First-principles data

Q: What does rev-vdW-DF2//r2SCAN+rVV10 give for the reaction GeH4(g) + H* → GeH3* + H2(g) (exchange with a surface group; the two bonds swap partners) at a surface Si atom on Si(001)-(2×1)-H surface with the in-plane lattice strained −3.0% from its unstrained value (2.22 nm² simulation cell) (remark: not checked against measurements)?
A: The E_ads before reaction (negative = bound) is -0.16 eV, the reaction energy after desorption of the gaseous product, relative to the separated reactants is -0.33 eV, the reaction energy from separated reactants to adsorbed products, before desorption is -0.38 eV and the desorption energy of the gaseous product is 0.05 eV.